Calculated properties

(110) Ir8Mn surface (I4/mmm, no. 139), terminated by 3 Ir, with MnIr2 beneath | DFT (r2SCAN) | vertical relaxation of surface iridium (negative towards the centre of the slab): -0.10 Å
Sr2Cu2ZnO2S2 (I4/mmm), (001) surface, ending in half a plane of S over Sr, from the bulk band edges | hybrid DFT (HSE06) | electron affinity χ: 2.66 eV
ordered SrSe0.75S0.25 (R-3m, no. 166), V_Sr center, 6c site (0, 0, 0.13), most favorable growth conditions for this defect | r2SCAN+rVV10 with HSE06 band edges | formation energy (charge +2, Fermi level at VBM): 2.08 eV | formation energy (charge -1, Fermi level at VBM): 3.27 eV | formation energy (charge -2, Fermi level at VBM): 4.18 eV
(100) MnWTa4 surface (P4/mmm, no. 123), terminated by half a plane of Ta2W, with Ta2Mn beneath | DFT (r2SCAN) | surface energy γ: 3.36 J/m²